DFT (PBEsol) gives 4-atom Ti cluster supported on α-cristobalite SiO2(101) with a single-silanol density of 4.9 nm⁻² (unreacted with the surface) (remark: the same calculation in r2SCAN+rVV10 missed its lab check; may include a change of the surface itself; rests on an intact structure that is metastable against reacting with the surface; the flat form isn't level) an energy of the heaped or upright form less the flat-lying form of -0.61 eV. r²SCAN+rVV10 gives a 2-atom Au cluster on monolayer MoS2 (unreacted with the surface) (remark: this method missed its lab check) an energy of the heaped or upright form less the flat-lying form of -0.41 eV. r²SCAN+rVV10 predicts that a 6-atom Zn cluster on bare AlN(10-10) (unreacted with the surface) (remark: this method missed its lab check; a larger cell may hold a lower, longer shape) has an energy of the heaped or upright form less the flat-lying form of -0.02 eV. HSE06+D3(BJ)//r²SCAN+rVV10 predicts that a 6-atom Ti cluster on bare GaN(10-10) (unreacted with the surface) (remark: the same calculation in r2SCAN+rVV10 missed its lab check; a larger cell may hold a lower, longer shape; rests on an intact structure that is metastable against reacting with the surface) has an energy of the heaped or upright form less the flat-lying form of -0.47 eV. RPBE gives 6-atom tungsten cluster on the (111) surface of rhodium (unreacted with the surface) (remark: the same calculation in r2SCAN+rVV10 missed its lab check; a larger cell may hold a lower, longer shape) an energy of the heaped or upright form less the flat-lying form of 0.35 eV. r²SCAN+rVV10 predicts that a Pt cluster of 3 atoms on the Si(111) surface, each top Si site bearing a single CH3 (unreacted with the surface) (remark: this method missed its lab check; may include a change of the surface itself; a lower flat form between the capping groups may have been missed; rests on an intact structure that is metastable against reacting with the surface) has an energy of the heaped or upright form less the flat-lying form of -1.93 eV. r²SCAN+rVV10 gives W_2 cluster on monolayer WSe2 (unreacted with the surface) (remark: this method missed its lab check; rests on an intact structure that is metastable against reacting with the surface) an energy of the heaped or upright form less the flat-lying form of 0.04 eV. rev-vdW-DF2 predicts that a 4-atom Ir cluster on β-Si3N4(10-10) with 4.5 NH2 and 4.5 NH per nm² (unreacted with the surface) (remark: the same calculation in r2SCAN+rVV10 missed its lab check; may include a change of the surface itself; an atom lies within the surface; a lower flat form between the capping groups may have been missed; rests on an intact structure that is metastable against reacting with the surface) has an energy of the heaped or upright form less the flat-lying form of -0.39 eV. r²SCAN+rVV10 predicts that a 6-atom Ru cluster on bare TiN(111), ending in Ti (unreacted with the surface) (remark: this method missed its lab check; a much lower form may have been missed; a larger cell may hold a lower, longer shape; the slab's magnetism may be an artefact; the heaped form may be barely stable, or a saddle) has an energy of the heaped or upright form less the flat-lying form of 5.34 eV. r²SCAN+rVV10 predicts that a 3-atom Ir cluster on Cu(100) (unreacted with the surface) (remark: this method missed its lab check; rests on an intact structure that is metastable against reacting with the surface) has an energy of the heaped or upright form less the flat-lying form of 1.91 eV. DFT (PBEsol) predicts that 6-atom ruthenium cluster on the (110) surface of tantalum (unreacted with the surface) (remark: the same calculation in r2SCAN+rVV10 missed its lab check) has an energy of the heaped or upright form less the flat-lying form of 2.58 eV. r²SCAN+rVV10 gives an adsorbed aluminum cluster of 5 atoms on clean InP(110) (unreacted with the surface) (remark: this method missed its lab check; may include a change of the surface itself; rests on an intact structure that is metastable against reacting with the surface; the flat form isn't level) an energy of the heaped or upright form less the flat-lying form of 0.42 eV. RPBE predicts that a 4-atom Co cluster on a θ-TaN(0001) slab whose next N plane is replaced entirely by NH (unreacted with the surface) (remark: the same calculation in r2SCAN+rVV10 missed its lab check; a lower flat form between the capping groups may have been missed; its magnetic state differs between methods; an idealized termination) has an energy of the heaped or upright form less the flat-lying form of -2.41 eV. HSE06+D3(BJ)//r²SCAN+rVV10 gives a 4-atom Cu cluster on bare MgO(100) (unreacted with the surface) (remark: the same calculation in r2SCAN+rVV10 missed its lab check; the flat form isn't level) an energy of the heaped or upright form less the flat-lying form of -0.01 eV. r²SCAN+rVV10 gives an adsorbed cobalt cluster of 6 atoms on clean RuO2(110) (unreacted with the surface) (remark: this method missed its lab check; the slab's magnetism may be an artefact) an energy of the heaped or upright form less the flat-lying form of 0.51 eV. r²SCAN+rVV10 predicts that Mo4 cluster on Mo(110) (unreacted with the surface) (remark: this method missed its lab check) has an energy of the heaped or upright form less the flat-lying form of 2.34 eV. rev-vdW-DF2 gives a 6-atom Mo cluster on bare α-Al2O3(0001) (unreacted with the surface) (remark: the same calculation in r2SCAN+rVV10 missed its lab check; the flat form isn't level) an energy of the heaped or upright form less the flat-lying form of -0.16 eV. HSE06+D3(BJ)//r²SCAN+rVV10 gives a 2-atom Cu cluster on bare rutile TiO2(110) (unreacted with the surface) (remark: the same calculation in r2SCAN+rVV10 missed its lab check; the program warned about an electronic state; the heaped form may be barely stable, or a saddle; depends on the slab's thickness) an energy of the heaped or upright form less the flat-lying form of 1.48 eV. DFT (PBEsol) predicts that platinum cluster (n = 4) on a graphene support (unreacted with the surface) (remark: the same calculation in r2SCAN+rVV10 missed its lab check; the flat form may be barely stable, or a saddle) has an energy of the heaped or upright form less the flat-lying form of -1.62 eV. r²SCAN+rVV10 gives Al_4 cluster on monolayer WS2 (unreacted with the surface) (remark: this method missed its lab check) an energy of the heaped or upright form less the flat-lying form of 0.60 eV. RPBE gives an adsorbed cobalt cluster of 5 atoms on clean TaC(100) (unreacted with the surface) (remark: the same calculation in r2SCAN+rVV10 missed its lab check; a larger cell may hold a lower, longer shape) an energy of the heaped or upright form less the flat-lying form of -0.44 eV. r²SCAN+rVV10 predicts that an adsorbed molybdenum cluster of 5 atoms on clean ZrN(100) (unreacted with the surface) (remark: this method missed its lab check) has an energy of the heaped or upright form less the flat-lying form of -0.54 eV. HSE06+D3(BJ)//r²SCAN+rVV10 predicts that a 6-atom Al cluster on a single sheet of h-BN (unreacted with the surface) (remark: the same calculation in r2SCAN+rVV10 missed its lab check) has an energy of the heaped or upright form less the flat-lying form of -0.55 eV. DFT (PBEsol) gives a 4-atom Cu cluster on Ti(0001) (unreacted with the surface) (remark: the same calculation in r2SCAN+rVV10 missed its lab check; the program warned about an electronic state; the slab's magnetism may be an artefact) an energy of the heaped or upright form less the flat-lying form of 1.42 eV. rev-vdW-DF2 gives Ni_3 on ML 1T-HfS2 (unreacted with the surface) (remark: the same calculation in r2SCAN+rVV10 missed its lab check) an energy of the heaped or upright form less the flat-lying form of 2.45 eV. RPBE predicts that a cluster of 4 Au atoms on Ru(0001) precovered with 0.25 ML of O at hcp sites in a (2×2) pattern (unreacted with the surface) (remark: the same calculation in r2SCAN+rVV10 missed its lab check; a larger cell may hold a lower, longer shape) has an energy of the heaped or upright form less the flat-lying form of 0.07 eV. rev-vdW-DF2 gives an adsorbed copper cluster of 5 atoms on clean GaAs(110) (unreacted with the surface) (remark: the same calculation in r2SCAN+rVV10 missed its lab check; may include a change of the surface itself; an atom lies within the surface; the flat form isn't level) an energy of the heaped or upright form less the flat-lying form of -0.33 eV. r²SCAN+rVV10 predicts that an adsorbed ruthenium cluster of 5 atoms on clean RuAl(110) (unreacted with the surface) (remark: this method missed its lab check; the slab's magnetism may be an artefact) has an energy of the heaped or upright form less the flat-lying form of 0.92 eV. r²SCAN+rVV10 gives a 3-atom Ag cluster on the bare, p(2×2)-reconstructed Ge(100) surface with buckled dimers (unreacted with the surface) (remark: this method missed its lab check; may include a change of the surface itself; an atom lies within the surface) an energy of the heaped or upright form less the flat-lying form of 0.76 eV. rev-vdW-DF2 gives a 4-atom Mo cluster on bare α-MoO3(010) (unreacted with the surface) (remark: the same calculation in r2SCAN+rVV10 missed its lab check; an atom lies within the surface; a larger cell may hold a lower, longer shape; the flat form isn't level) an energy of the heaped or upright form less the flat-lying form of -0.92 eV. rev-vdW-DF2 gives a 5-atom Rh cluster on monolayer MoTe2 (unreacted with the surface) (remark: the same calculation in r2SCAN+rVV10 missed its lab check; the flat form isn't level) an energy of the heaped or upright form less the flat-lying form of -0.58 eV. RPBE gives 6-atom copper cluster on the (111) surface of iridium (unreacted with the surface) (remark: the same calculation in r2SCAN+rVV10 missed its lab check) an energy of the heaped or upright form less the flat-lying form of 0.57 eV.